Calculated properties

Within DFT (PBEsol), tetragonal Ce<sub>2</sub>BiN<sub>2</sub> [#139] is found to have a probability of the Ce 4f⁰ configuration (Kondo model) of 50 %, a log₁₀(T<sub>K</sub>/K) of 4.3 and a 4f hybridization strength averaged over the 3 eV below the Fermi level of 467 meV.
Ce8Re13B12 [R-3m] was studied in DFT (PBEsol), where its probability of the Ce 4f⁰ configuration (Kondo model) equals 44 %, its log₁₀(T<sub>K</sub>/K) equals 3.9 and its 4f hybridization strength averaged over the 3 eV below the Fermi level equals 216 meV.